Simulation summary

## Si-I, defect pair of a substitutional gold dopant and a substitutional gallium dopant, charge -1, spin 1/2, about Cs symmetry, nucleus: Si with 4 Si at 2.35 to 2.37 Å, 2.36 Å from the atom with the most spin, mean of 2 alike
r2SCAN on HSE06 geometries results
remark: the isotropic part lacks core polarization
isotropic ²⁹Si hyperfine coupling a: -18.7 MHz
axial ²⁹Si hyperfine coupling b (A∥ = a + 2b): -3.52 MHz